Computed values

Calculations on polar orthorhombic ZrO$_{2}$ (space group 29) with cation-site Y at 6.25% and compensating O vacancies on 1.56% of the O sublattice ((001) film, -2% biaxial strain, Zr$_{30}$Y$_{2}$O$_{63}$ SQS cell, homogeneous polarization switching via Pbcm with O crossing the cation planes) with DFT (LDA) (remark: not checked against measurements) yield a barrier height for polarization switching of 119.7 meV per formula unit, an E$_{reversed}$ − E$_{initial}$ (dopants fixed in place) of 1.8 meV per formula unit and a P$_{s}$ = ΔP/2 along the c axis of 67.4 μC/cm². Calculations on Ga-doped wurtzite Al$_{0.75}$Sc$_{0.25}$N with Ga on 16.7% of cation sites ((0001) epitaxial film, 0% biaxial strain, alloy modeled by one Al$_{28}$Sc$_{12}$Ga$_{8}$N$_{48}$ SQS, polarization reversal of 48 formula units along the lowest path found without constraints) with DFT (r2SCAN) (remark: not checked against measurements) yield a barrier height for polarization switching of 77.0 meV per formula unit. Calculations on polar orthorhombic Hf$_{0.5}$Zr$_{0.5}$O$_{2}$ (space group 29) with cation-site Y at 6.25% and compensating O vacancies on 1.56% of the O sublattice ((001) film, 0% biaxial strain, Hf$_{15}$Zr$_{15}$Y$_{2}$O$_{63}$ SQS cell, homogeneous polarization switching via Pbcm with O crossing the cation planes) with DFT-PBEsol (remark: not checked against measurements) yield a barrier height for polarization switching of 151.8 meV per formula unit, an E$_{reversed}$ − E$_{initial}$ (dopants fixed in place) of 3.2 meV per formula unit and a P$_{s}$ = ΔP/2 along the c axis of 66.5 μC/cm². With r2SCAN+rVV10, we obtain for Ga-doped wurtzite Al$_{0.67}$Sc$_{0.33}$N with Ga on 8.33% of cation sites ((0001) layer under equibiaxial strain of +1%, one Al$_{28}$Sc$_{16}$Ga$_{4}$N$_{48}$ special quasi-random cell, domain-wall-free polarity inversion through the h-BN-like layered structure) (remark: not checked against measurements) a barrier height for polarization switching of 183.5 meV per formula unit and an E$_{reversed}$ − E$_{initial}$ (dopants fixed in place) of 2.4 meV per formula unit.